First-principles data

Compound & Space group & Theory & DOS(EF) [per eV per atom] \\
\hline
Pd13In9 & C2/m, No. 12 & r2SCAN & 0.36 \\
Sc3ZnC & Pm-3m, No. 221 & r2SCAN & 0.59 \\
Zr4Ir12B15 & P-1 & r2SCAN & 0.18 \\
Sc2SnN & R-3m & r2SCAN & 0.27 \\
Ba4AuSn & C2/c, No. 15 & r2SCAN & 0.69 \\
LaYGa & Pnma & r2SCAN & 0.37 \\
SnGeSb2 & R-3m, No. 166 & r2SCAN+rVV10 & 0.43 \\
Pd2Zn3Al & C2/c & r2SCAN & 0.23 \\
YbAgSe2 & P212121, No. 19 & r2SCAN+rVV10 & 0.62 \\
LaCo4Cu & P-6m2, No. 187 & r2SCAN & 0.73 \\
Ti13Si3 & Pmm2, No. 25 & r2SCAN & 0.68 \\
Mo2Pd3 & I4/mmm & r2SCAN & 0.95 \\